{"compound": "MgCdZn2Se4", "space_group": "Pm", "method": "GGA-PBE", "harmonic average of the effective mass of holes over crystal directions [m0]": 0.308}
{"compound": "HfO₈SiZr₂", "space_group": "P-4m2", "method": "GGA-PBEsol", "remark": "doubtful", "harmonic average of the effective mass of holes over crystal directions [m0]": 1.343}
{"compound": "lanthanum manganese oxide La₂Mn₂O₇", "space_group": "Fd-3m", "method": "vdW-DF-cx", "harmonic average of the effective mass of holes over crystal directions [m0]": 2.154, "maximum spin magnetic moment on a single atom [μ_B]": 2.752}
{"compound": "GeO₄Zr", "space_group": "Cmmm", "method": "DFT-LDA", "harmonic average of the effective mass of holes over crystal directions [m0]": 1.727}
{"compound": "double perovskite MgO₆Pb₂Te", "space_group": "Fm-3m", "system": "+1.5% (001) biaxial strain, out-of-plane dimension fixed", "method": "GGA-PBEsol", "remark": "doubtful", "harmonic average of the effective mass of holes over crystal directions [m0]": 1.557}
{"compound": "N₂SiZn", "space_group": "P3m1", "method": "GGA-PBE", "harmonic average of the effective mass of holes over crystal directions [m0]": 0.585, "G_VRH [GPa]": 91.12, "Hill-averaged Young's modulus [GPa]": 231.1, "elastic stiffness constant C11 [GPa]": 298.8, "elastic stiffness constant C12 [GPa]": 112.7}
{"compound": "sodium technetium oxide NaTcO₄", "space_group": "I4₁/a", "system": "pressure: 3 GPa", "method": "GGA-PBE", "remark": "doubtful", "harmonic average of the effective mass of holes over crystal directions [m0]": 3.018}
{"compound": "ferroelectric orthorhombic O₂Zr", "method": "GGA-PBE", "harmonic average of the effective mass of holes over crystal directions [m0]": 1.925}